WC predicts that Co3Fe5Pt2 [No. 123] has a D(E) averaged from about 0.2 eV below to about 0.2 eV above E_F of 0.710 states/eV per atom, a spin polarization ratio near the Fermi energy of -49.98 % and a maximum site-projected spin moment of 2.798 μ_B.
SevenNet-0 (machine-learned potential) gives ordered Ga0.6Al0.4P [No. 8] an average volume per atom of 20.9 Å³ per atom.